Simulation summary

r2SCAN run on KGdPdO3 (C2/m) finished: crystallographic density Dx = 6.44 g/cm3, energy relative to competing phases = 6 meV atom⁻¹, cohesive energy = 5.08 eV/atom
r2SCAN run on Cu7In8SnTe16 (No. 82), (100) facet finished: surface energy = 0.24 J/m2
G0W0 from r2SCAN (with r2SCAN's spin-orbit coupling added) run on Pb3(BO3)2 (P-1) finished: calculated G0W0+SOC direct band gap = 3.83 eV, calculated offset of the smallest direct gap above the band gap in G0W0 with SOC = 0.12 eV
r2SCAN+U run on Pb2MnTeO6 (No. 225) finished: enthalpy of formation = -1.48 eV/atom
RPBE run on BaPd2Zn2 (No. 139), (001) facet (remark: on (001), with the saddle 2.93 eV below the gas) finished: dissociative adsorption barrier of gas-phase O2 (RPBE) = 0.00 eV
r2SCAN run on Mg2Rh3Si (No. 65) finished: crystallographic density Dx = 7.74 g/cm3, energy relative to competing phases = 6 meV atom⁻¹, cohesive energy = 4.83 eV/atom, density of states at the Fermi level = 0.22 per eV per atom
derived from a search for surface states (r2SCAN) run on rutile SnO2 (No. 136) (remark: may differ on a face or cut of like energy) finished: surface-to-bulk band gap ratio (semilocal DFT) = 70 %
r2SCAN run on Pb2MoO5 (C2/m) finished: r2SCAN electronic dielectric constant = 4.39
r2SCAN run on Nb4GaC3 (No. 194) finished: magnetic moment per atom = 0.00 μ_B/atom
r2SCAN run on La2GdO3 (No. 164), neutral La-site vacancy (V_La), La-rich limit finished: defect formation energy = 1.48 eV
r2SCAN run on Pt2NiGe (No. 69), (101) facet, spin polarisation off finished: electron work function = 4.96 eV
r2SCAN run on NiCoO3 (R-3), neutral O vacancy finished: vacancy-induced change in total magnetic moment = 0.00 μB
r2SCAN run on CaZr4Te2Se6 (No. 12) finished: magnetic moment per atom = 0.00 μ_B/atom
r2SCAN run on Sr3Al2O6 (No. 167) finished: elastic shear modulus = 48 GPa, Young's modulus E = 125 GPa
RPBE run on Co4Ni5 (No. 139), (301) facet finished: adsorption energy of intact H2O (RPBE) = -0.12 eV
r2SCAN run on CaNiF6 (No. 148) finished: magnetic moment per atom = 0.00 μ_B/atom
r2SCAN+U run on NiTiTeO6 (No. 102) finished: magnetic moment per atom = 0.00 μ_B/atom
r2SCAN run on BiRuO5 (No. 1) finished: elastic shear modulus = 11 GPa, Young's modulus E = 29 GPa
HSE06 run on K4UO5 (No. 87) finished: enthalpy of formation = -2.33 eV/atom
r2SCAN+rVV10 run on NaLi2LaBi2 (No. 164) finished: elastic shear modulus = 31 GPa, Young's modulus E = 73 GPa
r2SCAN run on Zr63Zn (No. 229) finished: enthalpy of formation = 0.10 eV/atom
r2SCAN run on LiMgCuAl (No. 216) finished: elastic shear modulus = 53 GPa, Young's modulus E = 127 GPa
r2SCAN run on Sr2IrO4 (No. 139), (100) facet finished: electron work function = 3.80 eV
r2SCAN run on Nb2Be3Si (No. 69) finished: elastic shear modulus = 144 GPa, Young's modulus E = 340 GPa